Calculated properties

a single Co adatom on Cu(111) with Pb in a quarter of its top layer by r²SCAN+rVV10 (remark: the added element's arrangement is assumed) -> d(ad–Cu), shortest, most stable site 2.39 Å, had at the global-minimum site (zero at the clean surface's outermost atom) 0.82 Å, Bader charge in the most favourable adsorption site 0.16 e, magnitude of the adatom's Hirshfeld magnetic moment (spin only) at the lowest-energy site 2.03 μB
α-cristobalite SiO2 (101) with silanol number αOH = 4.9 nm⁻² (single silanols), Zr atom (in C9H24N3O3Zr; bonded to 3 N, and to 2 O of the surface) of the adsorbed product of the step O-Zr(NEtMe)3* + O3 → O-Zr(NEtMe)2(NMeCHMe-OOOH)* (earlier: Zr(NEtMe)4 binds at O-H and loses NEtMe as HNEtMe), adsorbate coverage of 0.61 per nm² by PBEsol ΔSCF on r²SCAN+rVV10 geometries (remark: not checked against measurements; the product may have lower forms; less sure for a transition metal in a compound) -> core-level Zr 3d5/2 binding-energy shift (relative to Zr bonded to 4 N in gaseous Zr(NEtMe)4) 0.81 eV
amorphous gallium zinc oxide with an atomic Ga:Zn ratio of 5:1, O atom (neighbours Ga at 1.91 Å (which has 4 O), Ga at 1.93 Å (5 O), Ga at 1.99 Å (5 O)), quenched sample no. 2, free of defects, convolved with a 1 eV broadening function, energies calibrated on the observed peak of ZnO by LAK with a full core hole on r²SCAN geometries (remark: such values missed their lab check; a learned potential made the glass) -> leading-edge position of the O K-edge XAS at σ_abs = 0.25 Mb 532.19 eV, E_centroid (O K-edge XAS, 528–548 eV) 539.26 eV, O K-edge XAS peak position (1st of 3 peaks) 533.8 eV, energy of the 2nd of 3 peaks in the O K-edge XANES 537.4 eV, hν at O K-edge XAS peak 3 of 3 541.3 eV
β-ZrF4(100) with one extra ZrF4 unit, reaction ZrH* + F* + SiH4(g) → ZrH2* + SiH3F(g) at the added Zr atom (originally bonded to 6 F), periodic surface cell, 1.54 nm² in area by r²SCAN+rVV10 (remark: not checked against measurements) -> reaction energy of the ligand's uptake 0.63 eV
CH3 adsorbed on Si-terminated IrSi(011) (axes b < a < c) precovered with 19.1 Ir per nm², 1.57 nm² cell by optB88-vdW//rev-vdW-DF2 (remark: the same calculation in rev-vdW-DF2 missed its lab check on clean surfaces; an adsorbed state may be short-lived) -> energy of adsorption (negative = exothermic) -2.59 eV, adsorption energy penalty vs. the clean surface (positive = weaker binding) 0.06 eV
HCOOH(ads) → CHOH(ads) + O(ads) on acetylacetonate-covered Ru(0001) (2.5 ligands/nm²), 1.59 nm² cell, acac: acetylacetonate by rev-vdW-DF2 (remark: this method missed its lab check on clean surfaces' barriers) -> ETS − EIS, with the adsorbed reactant as initial state 0.74 eV, ETS − E(separately adsorbed products) 1.38 eV
vanadium trialuminide (space group I4/mmm, #139), (110) cleavage, tI8 D0₂₂, separation between atomic planes 1.32 Å apart, Al-only surface opposite a mixed V+Al surface by r²SCAN (remark: r2SCAN probably overstates the clean faces' magnetism) -> normal traction Tn at rigid opening δ = 0.15 Å 16.0 GPa, normal traction Tn at rigid opening δ = 0.3 Å 25.3 GPa, normal traction Tn at rigid opening δ = 0.45 Å 30.0 GPa, normal traction Tn at rigid opening δ = 0.6 Å 28.0 GPa, normal traction Tn at rigid opening δ = 0.8 Å 24.9 GPa, normal traction Tn at rigid opening δ = 1.05 Å 20.8 GPa
amorphous indium zinc oxide with an atomic In:Zn ratio of 1:2, Zn atom (neighbours O at 2.00, 2.02 and 2.06 Å; H at 1.61 Å; nearest metal Zn at 3.07 Å; 1.61 Å from the defect) at an O vacancy with one H 2.4 Å away (charge -1; as H on metal; the missing O was bonded to 2 In and 2 Zn; the metals nearest to the vacant site are In at 1.8 Å, Zn at 2.2 Å, In at 2.4 Å, Zn at 2.4 Å and Zn at 3.5 Å) by HSE06 ΔSCF on r²SCAN geometries (remark: not checked against measurements; a learned potential made the glass; it may ionize in a larger cell; metals trap two of the electrons, and in HSE06 such forms are almost never as stable as charge +1; without the cell's charged background, about 0.2 eV higher per unit of positive charge) -> Zn 2p core-level binding energy shift relative to the Zn average in the defect-free film 0.09 eV
amorphous indium zinc oxide with an atomic In:Zn ratio of 1:1, In atom (bonded to 5 O; 2.09 Å from the defect) at an O vacancy (charge +2; the missing O was bonded to 1 In and 2 Zn; nearest metals Zn at 2.0 Å, In at 2.1 Å, Zn at 2.4 Å, Zn at 3.4 Å and Zn at 3.4 Å) by LAK on r²SCAN geometries (remark: such values missed their lab check, which had only other elements; a learned potential made the glass; includes a lasting rearrangement of the glass) -> ¹¹⁵In quadrupolar coupling constant C_Q -201 MHz
polar orthorhombic (Pca21) HfO2 with Y on 6.25% of the cation sites and compensating vacancies on 1.56% of the O sites, (001) film at +1% biaxial strain, one quasi-random Hf30Y2O63 cell, uniform polarization reversal through the tetragonal structure by r²SCAN+rVV10 (remark: not checked against measurements; the tetragonal structure is no minimum here, so the path may pass by others) -> ferroelectric switching barrier 70.7 meV per formula unit, reaction energy of polarization switching, E_final − E_initial, without dopant rearrangement 16.9 meV per formula unit, spontaneous polarization Ps (half the switched charge along c) 46.0 μC cm⁻²
wurtzite zinc oxide, vanadium replacing zinc, lowest-energy configuration for each charge state by DD-r²SCAN (remark: not checked against measurements) -> (+2/+3) defect level above the top of the valence band 0.82 eV, pressure coefficient of the energy separation from the VBM up to the (+3/+2) level -49 meV/GPa, d(EC − ET)/dp, +3/+2 level 65 meV/GPa
aqueous oxidation of the Si-Ge bond of Si(OH)-Ge at a corner of a ten-atom cage cut from silicon and capped with H, as on a (111) face, with Si elsewhere (a cluster model of SiGe) by peracetic acid, with 3 extra water molecules treated explicitly, 1 mol L⁻¹ etchant, oxidation via a multistep mechanism by PBE0-D3(BJ)/SMD//B3LYP-D4 (remark: this method missed its lab check; ωB97M-V's barriers for Ge and SiGe are far above those from measured etch rates) -> Gibbs energy of activation at 25 °C taken as the largest increase from the reactants or any preceding minimum 80.4 kJ mol⁻¹, per-bond log10 TST rate (rate in s⁻¹) for 1 M etchant at T = 25 °C -1.3
(OH + H)/AlN(10-10) at full coverage (one OH atop each surface Al, one H atop each surface N), those unreacted N-H bonds that were held in place (6 per cell) around the step O-H* + Hf(NMe2)4 → O-Hf(NMe2)3* + HNMe2, computational cell 0.9 nm² in area by finite-field PBEsol (remark: not checked against measurements; the product may have lower forms; each bond is taken as a local mode) -> total IR int. of their str. modes (after step, out-of-plane E-field) 139 km/mol
polar Pca2₁ Hf0.5Zr0.5O2 containing Sc on 12.5% of cation sites together with compensating O-site vacancies on 3.12% of O sites, ε = 0% (biaxial), (111) film, Hf14Zr14Sc4O62 SQS supercell, uniform P reversal along the tetragonal-mediated path by r²SCAN (remark: the same calculation in r2SCAN+rVV10 missed its lab check; real films switch at far lower fields) -> intrinsic coercive field for forward switching, from the steepest slope of the energy path 6.7 MV/cm, Ec,int from the path's maximum slope, backward direction 6.2 MV/cm
gaseous InMeCl2, name: dichloro(methyl)indium by G0W0@ωB97X-D3(BJ)//ωB97X-D3(BJ) -> binding energy of occupied level 1, counted from the highest, with levels of like energy grouped 10.9 eV
C-type yttrium oxide, nitrogen replacing oxygen paired with germanium replacing yttrium, charge +3, spin 1/2, on the Y site with 6 O at a mean 2.28 Å, about C1 symmetry, nucleus: Ge with 4 O at 1.85 to 1.94 Å and 1 N at 1.90 Å, part of the defect, 1.9 Å from the atom with the most spin by r²SCAN on HSE06 geometries -> ⁷³Ge quadrupolar coupling constant -10.6 MHz, site spin magnetisation (Voronoi-cell integration) -0.007 electrons
unsupported (110) nanosheet comprising 6 cationic layers of t-ZrO2 (P42/nmc), planes indexed using lattice constants 3.6, 3.6, 5.2 Å, after adsorption of 2 HF on each face of the 26 Å² cell by one-shot HSE06 on r²SCAN+rVV10 orbitals and geometries (remark: not checked against measurements; the bare film is only metastable; it may have no barrier to the lower form; only metastable) -> adsorption energy per HF relative to the bare film (negative if favorable) -2.231 eV
H_i near the SiO2/Al0.25Ga0.75N interface, both polar faces of Al0.25Ga0.75N, Al0.25Ga0.75N side of interface 2, 4.8 Å in, N face (000-1) against SiO2, bonds to 1 N when q = +1, to 3 Al when q = -1 by r²SCAN (remark: one site in one model; the same calculation in HSE06 missed its lab check) -> ε(+1/-1) − E_VBM, Al0.25Ga0.75N 2.14 eV
Si3H8(ads) → SiH3SiH2(ads) + SiH3(ads) on Si-terminated MoSi2(112) (tetragonal phase) precovered with 2.4×10¹⁴ (CH3)3CN per cm², slab area 1.65 × 10⁻¹⁴ cm² per cell by RPBE//rev-vdW-DF2 (remark: the barrier may be too high, as the path starts above the reactants' lowest state; the layer rearranges into a higher form than its reference, and a lower one may exist; only an estimate, as no saddle converged; the clean surface's cell may differ in width) -> ΔEa,app (covered − clean), with gas-phase reference states 1.47 eV
aqueous conversion of [Co(C2H3O2)2(H2O)4]⁺ (octahedral, singlet, ligand bound by 2 carboxyl O) to [Co(C2H3O2)2(H2O)3]⁺ (octahedral, singlet, ligand bound by 3 carboxyl O), balanced by liquid water; ligand, in any protonation state: acetate by LC-ωPBE-D3(BJ)/SMD//B3LYP-D4 with no outer waters (remark: not checked against measurements) -> ΔG°(25 °C) 2.0 kJ mol⁻¹
β-Si3N4 (space group P63/m), Al on Si's site next to Al on Si's site, charge -1, spin 1/2, about Cs symmetry, nucleus: Si with 4 N at 1.69 to 1.75 Å, 4.32 Å from the atom with the most spin, mean of 2 alike by r²SCAN on HSE06 geometries -> site spin magnetisation (Voronoi-cell integration) 0.000 electrons
the reaction Ir(cod)(Cp)* → Ir(cyclo[CCHCHCHCH])(cod)* + H* on Ir(211) precovered with 7.7 O per nm², 1.82 nm² cell, cod: 1,5-cyclooctadiene by harmonic transition-state theory on rev-vdW-DF2 (remark: this method missed its lab check on clean surfaces' barriers; the barrier may be too low, as DFT didn't follow the whole path; may be too fast, as any rise to the separated fragments isn't counted) -> log10 of the forward rate constant in s⁻¹ at 200 °C 7.3, log10 of the forward rate constant in s⁻¹ at 300 °C 8.2, log10 of the forward rate constant in s⁻¹ at 400 °C 8.9
amorphous indium zinc oxide with an atomic In:Zn ratio of 2:1, O atom (bonded to 2 In and 1 Zn; 2.59 Å from the defect) at interstitial H (charge +1; as a hydroxyl; nearest metals Zn at 2.4 Å, In at 2.8 Å, In at 2.8 Å, In at 2.9 Å and In at 3.2 Å) by r²SCAN (remark: such values missed their lab check; a learned potential made the glass) -> ¹⁷O quadrupolar coupling constant C_Q 2.80 MHz, electric field gradient asymmetry parameter 0.83
reaction Co(iPr-dad)2* → Co(iPr-dad)* + iPr-dad* on Co/Si-terminated CoSi(100) precovered with 2.6 CH3 per nm², 1.56 nm² cell, iPr-dad: 1,4-diisopropyl-1,4-diazabutadiene by harmonic transition-state theory on optB88-vdW//rev-vdW-DF2 (remark: the same calculation in rev-vdW-DF2 missed its lab check on clean surfaces' barriers; any barrier to entering the layer is left out; no saddle, and the path may rise further; may be too fast, as any rise to the separated fragments isn't counted) -> decadic logarithm of the reactive sticking coefficient at 300 °C in the absence of blocking by the layer -6.3